Computed values

Formula & Symmetry & Functional & Result \\
\hline
tetragonal Tb$_2$Pd$_2$In & P4/mbm & r2SCAN & first-neighbor distance r(Pd–Pd) 2.78 angstrom; Tb–Pd nearest-neighbor distance 2.84 angstrom; Pd–In nearest-neighbor distance 3.03 angstrom \\
tetragonal Zr$_2$Co$_2$Ir$_2$ZnAl & P-4m2 & r2SCAN & Bader partial charge averaged over Zr sites 1.65 e; Bader partial charge averaged over Co sites -0.42 e; Bader partial charge averaged over Ir sites -2.22 e; Bader partial charge averaged over Zn sites 0.23 e; Bader partial charge averaged over Al sites 1.76 e \\
trigonal YHfSbO$_6$ & P-31c & r2SCAN & m$_e$* (∥ ab) 0.50 mₑ; c-axis electron effective mass 1.1 mₑ \\
triclinic C$_{18}$H$_{15}$NO$_6$ & P-1 & r²SCAN+rVV10 & Bader partial charge averaged over C sites 0.24 e; Bader partial charge averaged over H sites 0.07 e; Bader partial charge averaged over O sites -0.96 e; Bader partial charge averaged over N sites 0.38 e \\
YSc2AuN & P4/mmm & r2SCAN & 4d-projected local density of states at the Fermi level per eV per yttrium atom 0.71; 3d-projected local density of states at the Fermi level per eV per scandium atom 0.77; 5d-projected local density of states at the Fermi level per eV per gold atom 0.10; 2p-projected local density of states at the Fermi level per eV per nitrogen atom 0.020 \\
cubic NbMoCr$_4$ & F-43m & r2SCAN & Bader partial charge averaged over Nb sites 0.88 e; Bader partial charge averaged over Mo sites -0.04 e; Bader partial charge averaged over Cr sites -0.21 e \\
orthorhombic Cu$_2$Au$_3$In & Cmmm & HSE06 & calculated bandgap energy 0.00 eV \\
BaIrPdIn2 & P4/nmm & r2SCAN & real part of the dielectric function at 633 nm -6.3; dielectric loss factor ε″ at 633 nm wavelength 17 \\
orthorhombic Ta$_3$Mo$_2$Rh & Cmmm & r2SCAN & free-carrier plasma energy without interband screening 4.57 eV; minimum unscreened plasma energy over polarizations 4.34 eV; lowest-energy plasmon 15.51 eV; solar absorptance of an opaque sample 37 %; visible transmittance T$_{vis}$ at a film thickness of 10 nm 11 %; spectral width of the indefinite-permittivity range 0.00 eV \\
tetragonal V$_3$Cr$_2$Ga & P4/mmm & r2SCAN & volume scaling exponent of the magnetic moment 3.93; bulk modulus of elasticity 122 GPa \\
hexagonal Ba$_3$Sr$_3$Sb$_2$N$_2$ & P6$_3$/mmc & r²SCAN+rVV10 & B/G ratio 1.26; longitudinal sound velocity 4.03 km s⁻¹; shear-wave speed c$_s$ 2.50 km s⁻¹; Debye velocity 2.76 km s⁻¹; Θ$_D$ 264 K; lower limit of lattice thermal conductivity 0.52 W m-1 K-1 \\
Mg3O(OH)4 & P-3m1 & r²SCAN+rVV10 & calculated bandgap energy 4.75 eV \\
monoclinic Ba$_8$RhAgAu$_2$ & P2/m & r2SCAN & occupation n_5p per Ba atom 6.0; Ba 5p-band center vs. E$_F$ (occupied states) -14.48 eV; occupation n_4d per Rh atom 9.1; Rh 4d-band center vs. E$_F$ (occupied states) -1.88 eV; occupation n_4d per Ag atom 9.9; Ag 4d-band center vs. E$_F$ (occupied states) -5.25 eV \\
Pd3Pt2Sb & Cmmm & r2SCAN & shear modulus 42.6 GPa; E 119 GPa; Poisson ratio 0.40; density ρ 14.5 g/cm^3; bulk modulus of elasticity 195 GPa; universal anisotropy factor A$_U$ 1.8 \\
low-temperature LaIr$_2$Si$_2$ & - & r2SCAN & occupation n_5d per La atom 2.3; La 5d-band center vs. E$_F$ (occupied states) -3.21 eV; occupation n_4f per La atom 0.2; La 4f-band center vs. E$_F$ (occupied states) -2.39 eV; occupation n_5d per Ir atom 8.0; Ir 5d-band center vs. E$_F$ (occupied states) -3.77 eV \\
cubic La$_3$Cu$_3$Sb$_4$ & I-43d & r2SCAN & shear modulus 49.0 GPa; E 120 GPa; Poisson ratio 0.23; density ρ 7.52 g/cm^3; bulk modulus of elasticity 73.8 GPa; universal anisotropy factor A$_U$ 0.00 \\